Simulation summary

r2SCAN (VASP) predicts that C-site B at the (111) ISF in SiC (silicon carbide) in F-43m (charge q = -1, vs. the same site in the bulk on the polar fault's lower-energy side) (remark: not checked against measurements; uncertain by about 0.01 eV from the potential step across the fault) has a site energy E_site in hexagonal (ABA) stacking at a distance of 0.3 Å from the central plane of the fault in the anion-face direction of 0.064 eV, a segregation energy in a hexagonally stacked layer 2.2 Å from the fault centre towards the cation face of 0.219 eV, an E_site (cubic stacking, 2.8 Å from the fault midplane toward the anion face) of -0.038 eV, a site energy at 4.7 Å from the fault center toward the cation face (cubic stacking) of 0.244 eV and a site energy at 12.3 Å from the fault center toward the cation face (cubic stacking) of 0.244 eV.